* HfO₂ (polar orthorhombic Pca2₁) doped with Be on 3.12% of the cation sublattice and charge-balanced by vacancies on 1.56% of O sites, coherent with the (001) plane of the polar phase at -2% biaxial strain, in its own most stable orientation, one SQS supercell (Hf₃₁BeO₆₃): HSE06 on r2SCAN+rVV10 geometries (remark: not checked against measurements) energy above the polar Pca2_1 film -31.1 meV per formula unit
* Hf₀.₅Zr₀.₅O₂ (polar orthorhombic Pca2₁) doped with Sr on 6.25% of the cation sublattice and charge-balanced by vacancies on 3.12% of O sites, coherent with the (001) plane of the polar phase at -2% biaxial strain, in its own most stable orientation, one SQS supercell (Hf₁₅Zr₁₅Sr₂O₆₂): DFT-LDA (remark: not checked against measurements) energy above the polar Pca2_1 film -24.1 meV per formula unit
* Lu-doped m-Hf₀.₅Zr₀.₅O₂ (P21/c), 6.25 cat% Lu, with 1.56% compensating O vacancies, coherent with the (001) plane of the polar phase at 0% biaxial strain, in its own most stable orientation, one SQS supercell (Hf₁₅Zr₁₅Lu₂O₆₃): DFT-LDA (remark: not checked against measurements) energy above the polar Pca2_1 film -31.6 meV per formula unit
* m-phase ZrO₂ (P21/c), uncompensated V_O site fraction 3.12%, coherent with the polar phase's (001) plane at +2% biaxial strain, in its own energetically preferred orientation, Zr₃₂O₆₂ simulation cell: DFT (r2SCAN) (remark: not checked against measurements) energy above the polar Pca2_1 film -73.3 meV per formula unit
* HfO₂:Al,Ta (6.25 and 6.25 cat%, respectively) in the monoclinic P21/c phase, coherent with the (001) plane of the polar phase at -2% biaxial strain, in its own most stable orientation, one SQS supercell (Hf₂₈Al₂Ta₂O₆₄): HSE06 on r2SCAN+rVV10 geometries (remark: not checked against measurements) energy above the polar Pca2_1 film -60.1 meV per formula unit
* polar o-phase (Pca21) ZrO₂ containing uncompensated O vacancies at a site concentration of 1.56%, coherent with the polar phase's (111) plane at 0% biaxial strain, in its own energetically preferred orientation, Zr₃₂O₆₃ simulation cell: DFT (PBEsol) (remark: not checked against measurements) energy above the polar Pca2_1 film 0.0 meV per formula unit
* tetragonal-phase HfO₂ (P42/nmc) with substitutional nitrogen on 3.12% of the anion sublattice and 1.56% of oxygen sites left empty as compensating vacancies, coherent with the polar phase's (111) plane at +2% biaxial strain, in its own energetically preferred orientation, Hf₃₂O₆₁N₂ simulation cell: DFT-LDA (remark: the same calculation in r2SCAN+rVV10 missed its lab check; the tetragonal cell is distorted, and is tetragonal only on average) energy above the polar Pca2_1 film 16.4 meV per formula unit
* ZrO₂ (polar orthorhombic Pca2₁) doped with Zn on 3.12% of the cation sublattice and charge-balanced by vacancies on 1.56% of O sites, coherent with the (111) plane of the polar phase at 0% biaxial strain, in its own most stable orientation, one SQS supercell (Zr₃₁ZnO₆₃): DFT-LDA (remark: not checked against measurements) energy above the polar Pca2_1 film 0.0 meV per formula unit
* lanthanum and niobium co-doped tetragonal-phase ZrO₂ (P42/nmc), at 6.25% and 6.25% of cation sites, respectively, coherent with the (001) plane of the polar phase at 0% biaxial strain, in its own most stable orientation, one SQS supercell (Zr₂₈La₂Nb₂O₆₄): DFT (PBEsol) (remark: the same calculation in r2SCAN+rVV10 missed its lab check) energy above the polar Pca2_1 film 8.0 meV per formula unit
* polar orthorhombic (Pca21) ZrO2 with Ga on 6.25% of the cation sites and compensating vacancies on 1.56% of the O sites, clamped to the polar phase's (001) plane at +2% biaxial strain, in its own lowest orientation, one quasi-random Zr30Ga2O63 cell: DFT (PBEsol) (remark: not checked against measurements) energy above the polar Pca2_1 film -10.1 meV per formula unit
* Y-doped m-HfO₂ (P21/c), 6.25 cat% Y, with 1.56% compensating O vacancies, coherent with the (001) plane of the polar phase at 0% biaxial strain, in its own most stable orientation, one SQS supercell (Hf₃₀Y₂O₆₃): DFT (r2SCAN) (remark: not checked against measurements) energy above the polar Pca2_1 film -41.3 meV per formula unit
* Sr-doped m-HfO₂ (P21/c), 6.25 cat% Sr, with 3.12% compensating O vacancies, coherent with the (111) plane of the polar phase at 0% biaxial strain, in its own most stable orientation, one SQS supercell (Hf₃₀Sr₂O₆₂): DFT (PBEsol) (remark: not checked against measurements; the monoclinic phase is strongly distorted) energy above the polar Pca2_1 film 29.6 meV per formula unit
* Sr-doped m-Hf₀.₅Zr₀.₅O₂ (P21/c), 3.12 cat% Sr, with 1.56% compensating O vacancies, coherent with the (001) plane of the polar phase at 0% biaxial strain, in its own most stable orientation, one SQS supercell (Zr₁₆Hf₁₅SrO₆₃): r2SCAN+rVV10 (remark: not checked against measurements) energy above the polar Pca2_1 film -20.4 meV per formula unit
* monoclinic (P21/c) HfO2 with Y on 6.25% of the cation sites and Nb on 6.25% of the cation sites, clamped to the polar phase's (001) plane at 0% biaxial strain, in its own lowest orientation, one quasi-random Hf28Y2Nb2O64 cell: DFT-LDA (remark: not checked against measurements) energy above the polar Pca2_1 film -37.1 meV per formula unit
* polar orthorhombic (Pca21) ZrO2 with N on 3.12% of the anion sites and compensating vacancies on 1.56% of the O sites, clamped to the polar phase's (111) plane at +2% biaxial strain, in its own lowest orientation, Zr32O61N2 cell: DFT-LDA (remark: not checked against measurements) energy above the polar Pca2_1 film 0.0 meV per formula unit
* antipolar orthorhombic (Pbca) ZrO2 with Sr on 6.25% of the cation sites and compensating vacancies on 3.12% of the O sites, clamped to the polar phase's (001) plane at 0% biaxial strain, in its own lowest orientation, one quasi-random Zr30Sr2O62 cell: DFT (r2SCAN) (remark: not checked against measurements) energy above the polar Pca2_1 film -20.8 meV per formula unit
* antipolar orthorhombic (Pbca) Hf0.5Zr0.5O2 with Gd on 6.25% of the cation sites and compensating vacancies on 1.56% of the O sites, clamped to the polar phase's (001) plane at +2% biaxial strain, in its own lowest orientation, one quasi-random Hf15Zr15Gd2O63 cell: r2SCAN+rVV10 (remark: not checked against measurements) energy above the polar Pca2_1 film -21.5 meV per formula unit
* Y-doped, O-deficient tetragonal HfO₂ (P42/nmc) with Y on 12.5% of cation sites and compensating vacancies on 3.12% of O sites, coherent with the (111) plane of the polar phase at -2% biaxial strain, in its own most stable orientation, one SQS supercell (Hf₂₈Y₄O₆₂): DFT (PBEsol) (remark: the same calculation in r2SCAN+rVV10 missed its lab check; the tetragonal cell is distorted, and is tetragonal only on average) energy above the polar Pca2_1 film -19.1 meV per formula unit
* polar orthorhombic (Pca21) HfO₂ with Ti on 12.5% of the cation sites, coherent with the (001) plane of the polar phase at +2% biaxial strain, in its own most stable orientation, one SQS supercell (Hf₂₈Ti₄O₆₄): DFT-LDA (remark: not checked against measurements) energy above the polar Pca2_1 film -13.1 meV per formula unit
* Y-doped, O-deficient tetragonal Hf₀.₅Zr₀.₅O₂ (P42/nmc) with Y on 12.5% of cation sites and compensating vacancies on 3.12% of O sites, coherent with the (111) plane of the polar phase at +2% biaxial strain, in its own most stable orientation, one SQS supercell (Hf₁₄Zr₁₄Y₄O₆₂): HSE06 on r2SCAN+rVV10 geometries (remark: the same calculation in r2SCAN+rVV10 missed its lab check; the polar phase is strongly distorted; the tetragonal cell is distorted, and is tetragonal only on average) energy above the polar Pca2_1 film -20.6 meV per formula unit
* HfO₂ (polar orthorhombic Pca2₁) doped with Al on 12.5% of the cation sublattice and charge-balanced by vacancies on 3.12% of O sites, coherent with the (001) plane of the polar phase at -2% biaxial strain, in its own most stable orientation, one SQS supercell (Hf₂₈Al₄O₆₂): r2SCAN+rVV10 (remark: not checked against measurements; a more distorted form of the stress-free polar phase is lower) energy above the polar Pca2_1 film -10.8 meV per formula unit
* Hf₀.₅Zr₀.₅O₂ in the antipolar Pbca structure, dual-substituted on the cation sublattice with 6.25% La and 6.25% Ta, coherent with the (001) plane of the polar phase at 0% biaxial strain, in its own most stable orientation, one SQS supercell (Hf₁₄Zr₁₄La₂Ta₂O₆₄): HSE06 on r2SCAN+rVV10 geometries (remark: not checked against measurements) energy above the polar Pca2_1 film -7.0 meV per formula unit